Calculated properties

ZrH$_3$Cl + H$_2$ → ZrH$_4$ + HCl (gas-phase protonolysis) was studied in ωB97X-D3(BJ), where its entropy of reaction at 298 K and 1 bar equals 8.8 J/(mol K) and its ZPE contribution to the enthalpy of reaction equals 1.3 kJ/mol.

Within ωB97X-D3(BJ) (ωB97X-V for some structures), the gas-phase oxidative addition RuCl2(CO)2 + SiH2Cl2 → Ru(SiH2Cl)Cl3(CO)2 (remark: a species has a lower, rearranged form; a species is a high-lying triplet, not what would really form) is found to have an entropy of reaction at 298 K and 1 bar of -135.2 J/(mol K) and a ZPE contribution to the enthalpy of reaction of -4.2 kJ/mol.

the gas-phase reaction Al(N(CH$_3$)$_2$)3 + F → Al(CH$_3$NCH$_2$)(N(CH$_3$)$_2$)2 + HF was studied in ωB97X-D3(BJ), where its entropy of reaction at 298 K and 1 bar equals 37.6 J/(mol K) and its ZPE contribution to the enthalpy of reaction equals -12.2 kJ/mol.

Within ωB97X-D3(BJ), the ligand-exchange pathway from GeCl(CH$_3$)$_3$ + Al(CH$_3$)$_3$ to Ge(CH$_3$)$_4$ + Al(CH$_3$)$_2$Cl in the gas phase is found to have an entropy of reaction at 298 K and 1 bar of -9.7 J/(mol K) and a ZPE contribution to the enthalpy of reaction of 3.9 kJ/mol.

the gas-phase ligand exchange Ti(N(CH3)2)2Cl2 + SiH3N(CH3)2 → Ti(N(CH3)2)3Cl + SiH3Cl was studied in ωB97X-D3(BJ), where its entropy of reaction at 298 K and 1 bar equals -31.6 J/(mol K) and its ZPE contribution to the enthalpy of reaction equals -2.0 kJ/mol.

Within ωB97X-D3(BJ), Ru(OH)F$_4$ + H$_2$O → Ru(OH)$_2$F$_3$ + HF (gas-phase protonolysis) is found to have an entropy of reaction at 298 K and 1 bar of -30.2 J/(mol K) and a ZPE contribution to the enthalpy of reaction of 5.4 kJ/mol.

the gas-phase oxidative addition Ir(hfac)(CO)$_2$ + CH$_4$ -> IrH(hfac)(CH$_3$)(CO)$_2$ (hfac = hexafluoroacetylacetonate) (hfac: hexafluoroacetylacetonate) was studied in ωB97X-D3(BJ), where its entropy of reaction at 298 K and 1 bar equals -134.6 J/(mol K) and its ZPE contribution to the enthalpy of reaction equals 3.0 kJ/mol.

Within ωB97X-D3(BJ), the ligand-exchange pathway from HfHI$_3$ + SiH$_4$ to HfH$_2$I$_2$ + SiH$_3$I in the gas phase is found to have an entropy of reaction at 298 K and 1 bar of 27.4 J/(mol K) and a ZPE contribution to the enthalpy of reaction of -1.7 kJ/mol.

Within ωB97X-D3(BJ), the gas-phase protolysis HfI4 + (CH3)3CNH2 → Hf((CH3)3CNH)I3 + HI is found to have an entropy of reaction at 298 K and 1 bar of -2.3 J/(mol K) and a ZPE contribution to the enthalpy of reaction of -16.0 kJ/mol.

the gas-phase reaction TaMe5 + NH3 → TaMe4(NH2) + CH4 was studied in PBE0-D3(BJ) (remark: not checked against measurements), where its reaction entropy at 298 K and 1 bar equals -14 J/(mol K).

Within ωB97X-D3(BJ), the gas-phase silylation reaction SiH$_2$I$_2$ + SiHCl$_3$ → SiH$_2$ISiCl$_3$ + HI is found to have an entropy of reaction at 298 K and 1 bar of -11.2 J/(mol K) and a ZPE contribution to the enthalpy of reaction of -9.0 kJ/mol.

the gas-phase protolysis Sc(MeCp)3 + N2H4 → Sc(NH2NH)(MeCp)2 + MeCpH (MeCpH: 1-methylcyclopentadiene) was studied in ωB97X-D3(BJ), where its entropy of reaction at 298 K and 1 bar equals 15.6 J/(mol K) and its ZPE contribution to the enthalpy of reaction equals -3.5 kJ/mol.

Within ωB97X-D3(BJ), the gas-phase ligand exchange Ti(CH3)2Cp2 + AlCl3 → Ti(CH3)Cp2Cl + Al(CH3)Cl2 is found to have an entropy of reaction at 298 K and 1 bar of 21.0 J/(mol K) and a ZPE contribution to the enthalpy of reaction of 1.2 kJ/mol.

Within ωB97X-D3(BJ), the ligand-exchange pathway from NiHCl + SiH$_4$ to NiH$_2$ + SiH$_3$Cl in the gas phase (remark: a ground state's spin is unsure) is found to have an entropy of reaction at 298 K and 1 bar of 1.8 J/(mol K) and a ZPE contribution to the enthalpy of reaction of -3.5 kJ/mol.

the gas-phase ligand exchange IrCp(CO)2 + AlCl3 → IrCl(CO)2 + AlCpCl2 was studied in ωB97X-D3(BJ), where its entropy of reaction at 298 K and 1 bar equals 29.7 J/(mol K).

the gas-phase silylation HfI4 + SiH2Cl2 → Hf(SiHCl2)I3 + HI was studied in ωB97X-D3(BJ) (remark: an atom bridges the metal and another atom in the product), where its entropy of reaction at 298 K and 1 bar equals 6.9 J/(mol K) and its ZPE contribution to the enthalpy of reaction equals -9.0 kJ/mol.